Computed values

Compound; Symmetry; Method; Remark; Mixing energy relative to SiO2 and GeO2 in the P63/mmc structure [meV atom⁻¹]
trigonal ordered Si0.25Ge0.75O2; P3m1; SevenNet-l3i5 (machine-learned potential); doubtful: the cell and its end members may not have kept one structure; 7.599